{"formula": "Ca₆Ag₅Sb", "sg": "#71", "xc": "r2SCAN", "remark": "metallic, and in good metals electrons carry most of the heat", "Pugh ratio (K/G)": 1.90, "speed of sound (longitudinal) [km/s]": 3.81, "transverse wave speed cT [km/s]": 2.12, "Debye velocity [km/s]": 2.36, "T_Debye [K]": 238, "κL,min [W/mK]": 0.51}
{"formula": "Cs₂MgSe₂", "sg": "#72", "xc": "r2SCAN+rVV10", "Pugh ratio (K/G)": 4.26, "speed of sound (longitudinal) [km/s]": 2.66, "transverse wave speed cT [km/s]": 1.13, "Debye velocity [km/s]": 1.27, "T_Debye [K]": 114, "κL,min [W/mK]": 0.25}
{"formula": "SrPt₃Al₉", "sg": "#155", "xc": "r2SCAN", "remark": "metallic, and in good metals electrons carry most of the heat", "Pugh ratio (K/G)": 1.59, "speed of sound (longitudinal) [km/s]": 5.67, "transverse wave speed cT [km/s]": 3.31, "Debye velocity [km/s]": 3.67, "T_Debye [K]": 417, "κL,min [W/mK]": 0.99}
{"formula": "ZnBeS₂", "sg": "#160", "xc": "r2SCAN", "Pugh ratio (K/G)": 1.84, "speed of sound (longitudinal) [km/s]": 6.62, "transverse wave speed cT [km/s]": 3.72, "Debye velocity [km/s]": 4.14, "T_Debye [K]": 479, "κL,min [W/mK]": 1.2}
{"formula": "Rh2O3", "sg": "Pbcn", "xc": "r2SCAN", "Pugh ratio (K/G)": 2.13, "speed of sound (longitudinal) [km/s]": 7.18, "transverse wave speed cT [km/s]": 3.86, "Debye velocity [km/s]": 4.31, "T_Debye [K]": 592, "κL,min [W/mK]": 1.8}
{"formula": "Ni₆Ge₂B", "sg": "#189", "xc": "r2SCAN", "remark": "metallic, and in good metals electrons carry most of the heat", "Pugh ratio (K/G)": 2.77, "speed of sound (longitudinal) [km/s]": 5.93, "transverse wave speed cT [km/s]": 2.93, "Debye velocity [km/s]": 3.29, "T_Debye [K]": 445, "κL,min [W/mK]": 1.4}
{"formula": "Hf₂TaFe₃", "sg": "#123", "xc": "r2SCAN", "remark": "metallic, and in good metals electrons carry most of the heat", "Pugh ratio (K/G)": 2.21, "speed of sound (longitudinal) [km/s]": 4.66, "transverse wave speed cT [km/s]": 2.48, "Debye velocity [km/s]": 2.77, "T_Debye [K]": 334, "κL,min [W/mK]": 0.88}
{"formula": "rhombohedral cobalt zirconium hexafluoride", "xc": "r2SCAN+U", "Pugh ratio (K/G)": 0.51, "speed of sound (longitudinal) [km/s]": 3.27, "transverse wave speed cT [km/s]": 2.41, "Debye velocity [km/s]": 2.59, "T_Debye [K]": 312, "κL,min [W/mK]": 0.74}
{"formula": "samarium pyrosilicate (Sm₂Si₂O₇)", "sg": "#14", "xc": "r2SCAN", "Pugh ratio (K/G)": 2.09, "speed of sound (longitudinal) [km/s]": 5.65, "transverse wave speed cT [km/s]": 3.06, "Debye velocity [km/s]": 3.41, "T_Debye [K]": 443, "κL,min [W/mK]": 1.2}
{"formula": "BaLa2Zn3", "sg": "P4/mmm", "xc": "r2SCAN", "remark": "metallic, and in good metals electrons carry most of the heat", "Pugh ratio (K/G)": 1.69, "speed of sound (longitudinal) [km/s]": 3.43, "transverse wave speed cT [km/s]": 1.97, "Debye velocity [km/s]": 2.19, "T_Debye [K]": 213, "κL,min [W/mK]": 0.44}
{"formula": "Zn₃AsP", "sg": "#11", "xc": "r2SCAN", "Pugh ratio (K/G)": 1.81, "speed of sound (longitudinal) [km/s]": 3.64, "transverse wave speed cT [km/s]": 2.05, "Debye velocity [km/s]": 2.28, "T_Debye [K]": 253, "κL,min [W/mK]": 0.60}
{"formula": "Mg2HfIn4", "sg": "Cmmm", "xc": "r2SCAN", "remark": "metallic, and in good metals electrons carry most of the heat", "Pugh ratio (K/G)": 1.90, "speed of sound (longitudinal) [km/s]": 3.90, "transverse wave speed cT [km/s]": 2.17, "Debye velocity [km/s]": 2.41, "T_Debye [K]": 249, "κL,min [W/mK]": 0.55}